Calculated properties

Ta2MoPd intermetallic in P4/mmm, (1 1 0) slab, 4.6 Å thick film
functional: DFT (r2SCAN)
mean distance to the closest neighbouring atom: 2.582 Å
vertical distance between the film's topmost and bottommost nuclei: 2.096 Å
minimum interatomic distance: 2.550 Å

yttrium lutetium scandium oxide Y2LuScO6 in P21/c, (0 1 0) slab, 5.5 Å thick film
functional: hybrid DFT (HSE06)
mean distance to the closest neighbouring atom: 2.092 Å
vertical distance between the film's topmost and bottommost nuclei: 4.301 Å
minimum interatomic distance: 1.979 Å

BaPtGa2 intermetallic in R-3m, (11-20) slab, 4.3 Å thick film
functional: DFT (r2SCAN)
mean distance to the closest neighbouring atom: 2.702 Å
vertical distance between the film's topmost and bottommost nuclei: 2.877 Å
minimum interatomic distance: 2.471 Å

MnP-type iron arsenide (0 0 1), 8.9 Å thick film
functional: DFT (PBEsol)
remark: not the ground state; doubtful
mean distance to the closest neighbouring atom: 2.318 Å
vertical distance between the film's topmost and bottommost nuclei: 8.263 Å
minimum interatomic distance: 2.262 Å

copper tin telluride Cu2SnTe3 in Imm2, (1 0 0) slab, 8.6 Å thick film
functional: DFT (r2SCAN)
mean distance to the closest neighbouring atom: 2.569 Å
vertical distance between the film's topmost and bottommost nuclei: 6.990 Å
minimum interatomic distance: 2.508 Å

CrB-type ScSi in Cmcm, (100) surface, 4.0 Å film
functional: DFT (r2SCAN)
mean distance to the closest neighbouring atom: 2.547 Å
vertical distance between the film's topmost and bottommost nuclei: 1.957 Å
minimum interatomic distance: 2.380 Å

CdZn2STe2 (11-20) in P3m1, 6.4 Å thick film
functional: hybrid DFT (HSE06)
mean distance to the closest neighbouring atom: 2.485 Å
vertical distance between the film's topmost and bottommost nuclei: 4.713 Å
minimum interatomic distance: 2.261 Å

CrCo intermetallic in Pmma, (0 0 1) slab, 12.9 Å thick film
functional: DFT (r2SCAN)
mean distance to the closest neighbouring atom: 2.394 Å
vertical distance between the film's topmost and bottommost nuclei: 11.21 Å
minimum interatomic distance: 2.343 Å

NbW4Mo intermetallic in Amm2, (0 1 0) slab, 9.5 Å thick film
functional: DFT (r2SCAN)
mean distance to the closest neighbouring atom: 2.604 Å
vertical distance between the film's topmost and bottommost nuclei: 7.864 Å
minimum interatomic distance: 2.452 Å

SrAu2Cu in R-3m, (10-10) surface, 6.4 Å film
functional: DFT (r2SCAN)
mean distance to the closest neighbouring atom: 2.751 Å
vertical distance between the film's topmost and bottommost nuclei: 5.292 Å
minimum interatomic distance: 2.544 Å

Ag2Cu3In intermetallic in Cm, (0 1 0) slab, 9.1 Å thick film
functional: DFT (PBEsol)
mean distance to the closest neighbouring atom: 2.528 Å
vertical distance between the film's topmost and bottommost nuclei: 8.111 Å
minimum interatomic distance: 2.398 Å

La2Pd6Sn in P-3m1, (10-11) surface, 7.7 Å film
functional: DFT (r2SCAN)
mean distance to the closest neighbouring atom: 2.729 Å
vertical distance between the film's topmost and bottommost nuclei: 6.653 Å
minimum interatomic distance: 2.623 Å